Calculated properties

| Crystal | System | Theory | Remark | Result |
|---|---|---|---|---|
| gaseous Ru(NH2)3 | name: triamidoruthenium | binary-encounter-Bethe (BEB) theory on G0W0 levels//ωB97X-D3(BJ) | not checked against measurements | total electron-impact ionization cross section at 8 eV 0.00207 Å²; total electron-impact ionization cross section at 10 eV 0.831 Å²; total electron-impact ionization cross section at 12 eV 2.26 Å²; total electron-impact ionization cross section at 15 eV 4.35 Å²; total electron-impact ionization cross section at 20 eV 7.79 Å²; total electron-impact ionization cross section at 30 eV 12.2 Å² |
| gaseous C5Me5 | name: pentamethylcyclopentadienyl radical | binary-encounter-Bethe (BEB) theory on Hartree-Fock orbitals with an ωB97M-V threshold | not checked against measurements | total electron-impact ionization cross section at 8 eV 0.224 Å²; total electron-impact ionization cross section at 10 eV 0.952 Å² |
| gaseous ReF | name: rhenium monofluoride | binary-encounter-Bethe (BEB) theory on G0W0 levels//ωB97X-D3(BJ) | not checked against measurements; a ground state's spin is unsure | total electron-impact ionization cross section at 8 eV 0.0965 Å²; total electron-impact ionization cross section at 10 eV 0.509 Å²; total electron-impact ionization cross section at 12 eV 1.30 Å²; total electron-impact ionization cross section at 15 eV 2.41 Å²; total electron-impact ionization cross section at 20 eV 4.07 Å²; total electron-impact ionization cross section at 30 eV 6.03 Å² |
| gaseous HfH | name: hafnium monohydride | binary-encounter-Bethe (BEB) theory on Hartree-Fock orbitals with an ωB97M-V threshold | not checked against measurements; its ionization threshold is unsure | total electron-impact ionization cross section at 8 eV 0.629 Å²; total electron-impact ionization cross section at 10 eV 1.89 Å²; total electron-impact ionization cross section at 12 eV 2.97 Å² |
| gaseous MoCp2Me2 | name: bis(cyclopentadienyl)dimethylmolybdenum | binary-encounter-Bethe (BEB) theory on G0W0 levels//ωB97X-D3(BJ) | not checked against measurements | total electron-impact ionization cross section at 8 eV 0.670 Å²; total electron-impact ionization cross section at 10 eV 2.21 Å²; total electron-impact ionization cross section at 12 eV 4.64 Å²; total electron-impact ionization cross section at 15 eV 9.48 Å²; total electron-impact ionization cross section at 20 eV 17.8 Å²; total electron-impact ionization cross section at 30 eV 29.4 Å² |
| gaseous IrMe(CO) | name: carbonyl(methyl)iridium | binary-encounter-Bethe (BEB) theory on G0W0 levels//ωB97X-D3(BJ) | not checked against measurements | total electron-impact ionization cross section at 8 eV 0.0331 Å²; total electron-impact ionization cross section at 10 eV 0.825 Å²; total electron-impact ionization cross section at 12 eV 1.94 Å²; total electron-impact ionization cross section at 15 eV 3.65 Å²; total electron-impact ionization cross section at 20 eV 6.70 Å²; total electron-impact ionization cross section at 30 eV 10.7 Å² |
| gaseous Fe(C6H6)(C4H6) | name: (benzene)(butadiene)iron | binary-encounter-Bethe (BEB) theory on Hartree-Fock orbitals with an ωB97M-V threshold | not checked against measurements; its ionization threshold is unsure | total electron-impact ionization cross section at 8 eV 0.894 Å²; total electron-impact ionization cross section at 10 eV 2.26 Å²; total electron-impact ionization cross section at 12 eV 3.62 Å²; total electron-impact ionization cross section at 15 eV 6.17 Å²; total electron-impact ionization cross section at 20 eV 11.0 Å²; total electron-impact ionization cross section at 30 eV 18.7 Å² |
| gaseous Rh(iPr-amd) | name: (N,N'-diisopropylacetamidinato)rhodium | binary-encounter-Bethe (BEB) theory on G0W0 levels//ωB97X-D3(BJ) | not checked against measurements; a ground state's spin is unsure; spin-contaminated | total electron-impact ionization cross section at 8 eV 0.983 Å²; total electron-impact ionization cross section at 10 eV 2.77 Å²; total electron-impact ionization cross section at 12 eV 4.70 Å²; total electron-impact ionization cross section at 15 eV 8.85 Å²; total electron-impact ionization cross section at 20 eV 16.8 Å²; total electron-impact ionization cross section at 30 eV 27.7 Å² |
| gaseous LaCl2 | name: lanthanum dichloride | binary-encounter-Bethe (BEB) theory on G0W0 levels//ωB97X-D3(BJ) | not checked against measurements | total electron-impact ionization cross section at 8 eV 0.732 Å²; total electron-impact ionization cross section at 10 eV 1.37 Å²; total electron-impact ionization cross section at 12 eV 2.23 Å²; total electron-impact ionization cross section at 15 eV 4.77 Å²; total electron-impact ionization cross section at 20 eV 7.91 Å²; total electron-impact ionization cross section at 30 eV 11.4 Å² |
| gaseous Bi(vinyl) | name: vinylbismuth | binary-encounter-Bethe (BEB) theory on G0W0 levels//ωB97X-D3(BJ) | not checked against measurements | total electron-impact ionization cross section at 8 eV 0.0340 Å²; total electron-impact ionization cross section at 10 eV 0.809 Å²; total electron-impact ionization cross section at 12 eV 2.01 Å²; total electron-impact ionization cross section at 15 eV 3.67 Å²; total electron-impact ionization cross section at 20 eV 6.06 Å²; total electron-impact ionization cross section at 30 eV 9.02 Å² |
| gaseous Fe(CO)3(OH2) | name: aquatricarbonyliron | binary-encounter-Bethe (BEB) theory on G0W0 levels//ωB97X-D3(BJ) | not checked against measurements | total electron-impact ionization cross section at 8 eV 0.179 Å²; total electron-impact ionization cross section at 10 eV 0.803 Å²; total electron-impact ionization cross section at 12 eV 1.42 Å²; total electron-impact ionization cross section at 15 eV 2.29 Å²; total electron-impact ionization cross section at 20 eV 5.20 Å²; total electron-impact ionization cross section at 30 eV 10.0 Å² |
| gaseous Hf(SH)3 | name: tris(sulfanyl)hafnium | binary-encounter-Bethe (BEB) theory on G0W0 levels//ωB97X-D3(BJ) | not checked against measurements | total electron-impact ionization cross section at 8 eV 0.0989 Å²; total electron-impact ionization cross section at 10 eV 0.417 Å²; total electron-impact ionization cross section at 12 eV 1.84 Å²; total electron-impact ionization cross section at 15 eV 4.84 Å²; total electron-impact ionization cross section at 20 eV 9.32 Å²; total electron-impact ionization cross section at 30 eV 14.6 Å² |